First-principles data

RPBE//rev-vdW-DF2 gives HCOOH* dissociation to HCOO* + H* on CO/Rh(111) with 6.0 CO species/nm² (slab area 1.01 × 10⁻¹⁴ cm² per cell) (remark: any barrier to entering the layer is left out) a transition-state level on the energy profile, with the gas-phase reactant as zero of 0.55 eV.
rev-vdW-DF2 predicts that antimony incorporated at one Si lattice site 1.4 Å beneath the NiSi₂(111) surface (Si-terminated) (remark: this method missed its lab check on pure metals; metastable, as the impurity lies lower away from the site) has a substitutional impurity formation energy (μ_Sb set by gaseous SbH₃ minus 3/2 H₂, μ_Si by bulk solid Si) of 0.33 eV and a segregation energy relative to the equivalent site 4.6 Å below the surface (negative if this site is favored) of 0.04 eV.
r2SCAN+rVV10 gives wurtzite-type AlN with dysprosium substituted on 8.33% of the cation sites (fully relaxed, single Al₄₄Dy₄N₄₈ SQS) an average Bader charge of Al of 2.50 e, an average Bader charge of Dy of 1.88 e and an average Bader charge of N of -2.44 e.
RPBE//rev-vdW-DF2 predicts that Al(iPr-amd)(C₂H₅)₂* dissociation on Al/Co-terminated CoAl(110) (forming Al(C₂H₅)₂* + iPr-amd*) (iPr-amd: N,N'-diisopropylacetamidinate) (remark: the top lies below the separated reactants or products) has a transition-state level on the energy profile, with the gas-phase reactant as zero of 1.31 eV.
rev-vdW-DF2 gives CF₂/(2×2)-O/Ru(0001) with a quarter monolayer of hcp-site O (molecular adsorption, coverage 0.99 nm⁻²) (remark: at best metastable, as a reacted form is lower in r2SCAN+rVV10) a closest bonding distance of adsorbate C to surface Ru of 2.05 Å.
LAK on r2SCAN geometries predicts that an O atom (bonded to 2 Ga and 1 Zn at 1.85 to 1.92 Å) in amorphous In-Ga-Zn-O (In:Ga:Zn = 1:1:4) (quenched structure 1, no defects) (remark: such values missed their lab check; a learned potential made the glass) has an electric quadrupole coupling constant C_Q of the O-17 nucleus of 5.21 MHz.
r2SCAN+rVV10//rev-vdW-DF2 gives the reaction CH3C* → CH3* + C* on Mo(321) (remark: not checked against measurements) a reaction energy with each species adsorbed separately of -0.35 eV.
HSE06 gives a substitutional silver atom (AgSi) in diamond cubic silicon (space group Fd3̄m, no. 227) (charge -1, spin 1, about C3v symmetry, nucleus: Si with 4 Si at 2.32 to 2.36 Å, 3.82 Å from the atom with the most spin, mean of 3 alike) (remark: the ground state is unsure; the isotropic part lacks core polarization) an isotropic part of the ²⁹Si hyperfine tensor of -5.73 MHz and an anisotropic ²⁹Si hyperfine constant b (A∥ = a + 2b) of -1.14 MHz.